Simulation summary

unpassivated Nb(110) surface, reaction NH3 → NH2* + H* (dissociative adsorption), 1.23 nm² surface cell / r2SCAN+rVV10 / R(H-N) in the transition-state geometry, bond broken: 1.30 Å / lower bound on the imaginary vibrational wavenumber of the transition state: 1214 1/cm
SiO2(101) surface (α-cristobalite) bearing 4.9 OH/nm² as single silanols, reaction O-V(NMe2)3* → O-V(NMe2)(NMeCH2)* + HNMe2 (hydrogen transfer between ligands; following O-H* + V(NMe2)4 → O-V(NMe2)3* + HNMe2; the grafted V is bonded to one O of the surface), 1.63 nm² surface cell / r2SCAN+rVV10 (remark: the reference surface isn't in its lowest form) / TS distance between the H and N atoms that become bonded: 1.33 Å / TS distance between the V and C atoms that become bonded: 2.19 Å / R(C-H) in the transition-state geometry, bond broken: 1.44 Å / R(V-N) in the transition-state geometry, bond broken: 2.01 Å / lower bound on the imaginary vibrational wavenumber of the transition state: 1430 1/cm
α-Al2O3(0001) hydroxylated to 15.3 bridging OH/nm², reaction O-SiH(NMe2)2* + H2O → O-SiH(NMe2)(OH)* + HNMe2 (co-reactant's ligand exchange; following O-H* + SiH(NMe2)3 → O-SiH(NMe2)2* + HNMe2; the grafted Si is bonded to one O of the surface), 1.37 nm² supercell / r2SCAN+rVV10 / saddle-point distance R(H···N) of the bond formed in the reaction: 1.10 Å / saddle-point distance R(Si···O) of the bond formed in the reaction: 2.18 Å / saddle-point distance R(O···H) of the bond broken in the reaction: 1.46 Å / saddle-point distance R(Si···N) of the bond broken in the reaction: 1.90 Å / lower bound for the imaginary frequency ν‡ at the saddle point: 283 1/cm